Simulation summary

Compound	Case	Method	Remark	Result
amorphous Si3N4 with 4.3 NH2 and 4.3 NH per nm²	reaction NH2* + toluidine → C7H8N* + NH3 (toluidine = p-toluidine), 1.16 nm² cell	HSE06-D3(BJ)//r²SCAN+rVV10	not checked against measurements; its edge-sharing tetrahedra may be unusually reactive; one patch of a glass that a learned potential made; the slab has a lower form	E(adsorbed products) − E(separated reactants) -0.86 eV; overall reaction energy, separated reactants to separated products -0.35 eV; reaction energy for desorption of the gaseous product 0.51 eV
clean W(110)	reaction MoCl5 → MoCl4* + Cl* at a full inhibitor layer of 1,3-dimethylimidazol-2-ylidene (bound by IMe → C5H7N2* + ½ H2; 3.4 per nm²), less one molecule per cell,, A = 1.48 nm² per cell	r²SCAN+rVV10	not checked against measurements	E(adsorbed products) − E(separated reactants) -5.53 eV
(111) surface of silicon with one H atop every top-layer Si atom	etch step (*Si)GeHCl2 → *SiCl + GeHCl(g) (GeHCl leaving), surface area of 1.15 nm² per cell	rev-vdW-DF2//r²SCAN+rVV10	not checked against measurements	reaction energy excluding product desorption 0.73 eV
H-terminated GaN(0001)-(2×2) with N adatoms	reaction H* + H* → H2(g) (recombinative desorption) at an adatom and the nearest rest atom (N-H and Ga-H), A = 1.05 nm² per surface cell	HSE06-D3(BJ)//r²SCAN+rVV10	not checked against measurements	ΔE to the non-interacting products (reaction energy) 3.14 eV; surface reaction energy excluding product desorption 2.95 eV; energy cost of desorbing the gaseous product from the surface 0.19 eV